DFT results

Within r2SCAN+rVV10, magnesium beryllium selenide (MgBe2Se3) [No. 36] (temperature: 300) is found to have a c-axis lattice thermal conductivity at room temperature from the Boltzmann transport equation with r2SCAN of 20.75 W/(m K).

Within DFT-r2SCAN, cadmium hafnium oxide (CdHfO3) [No. 148] (temperature: 300) is found to have a c-axis lattice thermal conductivity at room temperature from the Boltzmann transport equation with r2SCAN of 5.93 W/(m K).

Within r2SCAN+rVV10, CaS2Se2Y2 [No. 62] (temperature: 300) is found to have a c-axis lattice thermal conductivity at room temperature from the Boltzmann transport equation with r2SCAN of 1.56 W/(m K).

Within r2SCAN+rVV10, cadmium beryllium selenide (CdBeSe2) [No. 122] (temperature: 300) is found to have a c-axis lattice thermal conductivity at room temperature from the Boltzmann transport equation with r2SCAN of 6.32 W/(m K).

Within DFT-r2SCAN, zinc indium tin phosphide (ZnIn2SnP4) [No. 82] (temperature: 300) is found to have a c-axis lattice thermal conductivity at room temperature from the Boltzmann transport equation with r2SCAN of 38.75 W/(m K).

Within DFT-r2SCAN, wadeite-type O9Rb2Si3Zr (temperature: 300) is found to have a c-axis lattice thermal conductivity at room temperature from the Boltzmann transport equation with r2SCAN of 1.98 W/(m K).

sodium copper selenide (NaCuSe2) [No. 14] (temperature: 300) was studied in r2SCAN+rVV10, where its c-axis lattice thermal conductivity at room temperature from the Boltzmann transport equation with r2SCAN equals 0.93 W/(m K).

Within r2SCAN+rVV10, AgMg2GaTe4 [Pmn21] (temperature: 300) is found to have a c-axis lattice thermal conductivity at room temperature from the Boltzmann transport equation with r2SCAN of 2.17 W/(m K).

scandium indium sulfide (ScIn3S6) [No. 141] (temperature: 300) was studied in r2SCAN+rVV10, where its c-axis lattice thermal conductivity at room temperature from the Boltzmann transport equation with r2SCAN equals 2.52 W/(m K).

ordered Sr0.8Ca0.2O [No. 166] (temperature: 300) was studied in DFT-r2SCAN, where its c-axis lattice thermal conductivity at room temperature from the Boltzmann transport equation with r2SCAN equals 6.80 W/(m K).

Within DFT-r2SCAN, strontium gallium nitride (Sr3GaN3) [No. 176] (temperature: 300) is found to have a c-axis lattice thermal conductivity at room temperature from the Boltzmann transport equation with r2SCAN of 6.81 W/(m K).

Within DFT-r2SCAN, silver zinc indium telluride (AgZnInTe3) [No. 122] (temperature: 300) is found to have a c-axis lattice thermal conductivity at room temperature from the Boltzmann transport equation with r2SCAN of 1.90 W/(m K).

Within r2SCAN+rVV10, silver zinc indium selenide (AgZnInSe3) [No. 20] (temperature: 300) is found to have a c-axis lattice thermal conductivity at room temperature from the Boltzmann transport equation with r2SCAN of 1.01 W/(m K).

Mg3ZnSe4 [Pmn21] (temperature: 300) was studied in r2SCAN+rVV10, where its c-axis lattice thermal conductivity at room temperature from the Boltzmann transport equation with r2SCAN equals 12.04 W/(m K).

Ge2Te3 [C2/m] (temperature: 300) was studied in r2SCAN+rVV10, where its c-axis lattice thermal conductivity at room temperature from the Boltzmann transport equation with r2SCAN equals 0.34 W/(m K).

hafnium tin oxide (Hf3SnO8) [No. 1] (temperature: 300, grain: 1) was studied in DFT-r2SCAN, where its c-axis lattice thermal conductivity at room temperature from the Boltzmann transport equation with r2SCAN equals 5.89 W/(m K).